Calculated properties

Ti5CN3 (space group R3m) / r2SCAN / density: 5.07 g/cm³ / energy above competing phases: 38 meV/atom / cohesive energy: 6.63 eV/atom / states at Fermi level: 0.46 per eV per atom
Mg14SnSe16 (space group I4/mmm) / r2SCAN+rVV10 / density: 4.37 g/cm³ / energy above competing phases: 21 meV/atom / cohesive energy: 3.68 eV/atom
AgCr2F7 (space group Imma) / r2SCAN / density: 4.13 g/cm³ / energy above competing phases: 22 meV/atom / cohesive energy: 4.31 eV/atom
TaRh6Ga5 (space group Cmmm) / r2SCAN / density: 11.33 g/cm³ / energy above competing phases: 43 meV/atom / cohesive energy: 5.25 eV/atom / states at Fermi level: 0.67 per eV per atom
NaLiTiCl6 (space group R-3) / r2SCAN+rVV10 / density: 2.41 g/cm³ / energy above competing phases: 23 meV/atom / cohesive energy: 3.71 eV/atom
NdSm2Ta3O12 (space group P2/c) / r2SCAN / density: 8.38 g/cm³ / energy above competing phases: 0 meV/atom
Ti8Ru13Ge7 (space group R3m) / r2SCAN / density: 9.41 g/cm³ / energy above competing phases: 39 meV/atom / cohesive energy: 5.96 eV/atom / states at Fermi level: 0.18 per eV per atom
MgAl4GeN6 (space group P2_1) / r2SCAN / density: 3.70 g/cm³ / energy above competing phases: 18 meV/atom / cohesive energy: 5.37 eV/atom
BAsSe3 (space group P2_1/c) / r2SCAN+rVV10 / density: 4.09 g/cm³ / energy above competing phases: 58 meV/atom / cohesive energy: 3.60 eV/atom
ZrTc2 (space group Fd-3m) / r2SCAN / density: 9.35 g/cm³ / energy above competing phases: 25 meV/atom / cohesive energy: 6.40 eV/atom / states at Fermi level: 1.18 per eV per atom
Ta2W9As (space group P4/nmm) / PBEsol / density: 18.16 g/cm³ / energy above competing phases: 84 meV/atom / states at Fermi level: 0.36 per eV per atom
VW2Mo2 (space group I4/mmm) / r2SCAN / density: 13.31 g/cm³ / energy above competing phases: 6 meV/atom / cohesive energy: 6.46 eV/atom / states at Fermi level: 0.34 per eV per atom